Calculated properties

Sc7Ge2Te2 (C2/m) | r2SCAN meta-GGA | mean atomic volume 22.2 Å³/atom
Sc₂Pt (Pnma), (210)-oriented surface | r2SCAN meta-GGA | specific surface energy 1.49 J/m²
Pr₂Co₃OsSi₄ (P-4m2) | r2SCAN meta-GGA (remark: 4f levels left out) | calculated energy gap 0.00 eV
LaO(O₂) (Cmcm) | r2SCAN meta-GGA | magnetisation μ_0M computed with the r²SCAN functional 0.00 T